Computed values

HSE06 hybrid DFT gives Y on La's site next to Zr on La's site in hexagonal La2O3 [P-3m1] (charge 0, spin 1/2, about Cs symmetry, nucleus: La with 7 O at 2.38 to 2.68 Å, 4.0 Å from the atom with the most spin, mean of 2 alike) (remark: this charge is never the stable one; the isotropic part lacks core polarization) an isotropic HFCC for lanthanum-139 of 16.5 MHz and an axial component T of the ¹³⁹La A-tensor (A∥ = a_iso + 2T) of 0.43 MHz.